First-principles data

1. amorphous B35C30Si20N15 at 2.971 g/cm³: r2SCAN (remark: a learned potential made the glass) static relative permittivity 12.5
2. As12Te50Se38 glass: r²SCAN with HSE06's shift (remark: a learned potential made the glass) optical constant n at 1550 nm 4.142
3. 70.1SiO2·19.5Li2O·10.4Al2O3 glass: r²SCAN+rVV10 (remark: a learned potential made the glass) density 2.393 g/cc, elastic modulus 72.6 GPa, mean cationic coordination number ⟨CN⟩ 3.92, average bond distance 1.754 Å, formation energy -2.92 eV atom⁻¹
4. amorphous W58Cu25Fe17: r2SCAN (remark: a learned potential made the glass) density 15.23 g/cc, average coordination number 12.5, average bond distance 2.739 Å, formation energy 0.424 eV atom⁻¹
5. amorphous Si51B37P12 oxide: r²SCAN with HSE06's shift (remark: a learned potential made the glass) theoretical optical band gap (Tauc) 7.90 eV, optical constant n at 633 nm 1.471
6. Zr55Cu25Al20 glass: r2SCAN (remark: a learned potential made the glass) density 6.277 g/cc, average coordination number 12.1, average bond distance 2.988 Å, formation energy -0.162 eV atom⁻¹
7. Si0.83B0.17O0.259N1.104 glass: r2SCAN (remark: a learned potential made the glass) static relative permittivity 7.89
8. amorphous As50Sn9Te41: r²SCAN with HSE06's shift (remark: a learned potential made the glass) optical constant n at 1550 nm 4.539
9. 68.4SiO2·19.7K2O·11.8P2O5 glass: r²SCAN with HSE06's shift (remark: a learned potential made the glass) theoretical optical band gap (Tauc) 6.61 eV, optical constant n at 633 nm 1.482
10. amorphous Ta50Ti35Nb15 oxide: r2SCAN (remark: a learned potential made the glass) static relative permittivity 21.8
11. 32.6B2O3·48.5SiO2·18.9K2O glass: r²SCAN+rVV10 (remark: a learned potential made the glass) average bond distance 2.054 Å, formation energy -2.67 eV atom⁻¹
12. As9Te40Se51 glass: r²SCAN+rVV10 (remark: a learned potential made the glass) density 5.001 g/cc, elastic modulus 16.0 GPa, average coordination number 2.17, average bond distance 2.569 Å, formation energy 0.0751 eV atom⁻¹
13. Si0.59Y0.3Al0.11O0.568N0.818 glass: r²SCAN+rVV10 (remark: a learned potential made the glass) density 3.747 g/cc, elastic modulus 158 GPa, mean cationic coordination number ⟨CN⟩ 4.73, average bond distance 1.994 Å, formation energy -2.12 eV atom⁻¹
14. Si70N30 glass (at.%, 2.320 g/cc): r²SCAN+rVV10 (remark: a learned potential made the glass) elastic modulus 131 GPa, average coordination number 3.70, average bond distance 2.092 Å, formation energy -0.343 eV atom⁻¹, hydrostatic pressure -4.6 GPa
15. Hf0.68Lu0.32O0.736N0.736 glass: r²SCAN with HSE06's shift (remark: a learned potential made the glass) theoretical optical band gap (Tauc) 3.36 eV, optical constant n at 633 nm 2.409
16. 48.8Al2O3·45MgO·6.2Ta2O5 glass: HSE06 (remark: a learned potential made the glass) theoretical Eg (with band tails) 4.99 eV
17. B0.62Al0.3Y0.08ON0.333 glass: r2SCAN (remark: a learned potential made the glass) static relative permittivity 6.54
18. Ge5Si20S75 glass: r²SCAN+D3 (remark: a learned potential made the glass) formation energy -0.424 eV atom⁻¹
19. As7Sb40Se53 glass: r²SCAN with HSE06's shift (remark: a learned potential made the glass) optical constant n at 1550 nm 3.515
20. W51B39N10 glass: r2SCAN (remark: a learned potential made the glass) density 14.44 g/cc, average coordination number 10.0, average bond distance 2.495 Å, formation energy 0.0223 eV atom⁻¹
21. amorphous Sb32Se68: r²SCAN+rVV10 (remark: a learned potential made the glass) elastic modulus 20.1 GPa, average coordination number 2.46, formation energy -0.122 eV atom⁻¹
22. Ge29As24Se47 glass: a learned potential density 4.388 g/cc, number of atoms per unit volume 34.70 atoms/nm³, average coordination number 2.837
23. 73.4SiO2·26.6B2O3 glass: r2SCAN (remark: a learned potential made the glass) static relative permittivity 3.72
24. Ge20Se80 glass: r²SCAN+rVV10 (remark: a learned potential made the glass) density 4.139 g/cc, elastic modulus 12.5 GPa, average coordination number 2.40, average bond distance 2.374 Å, formation energy -0.0954 eV atom⁻¹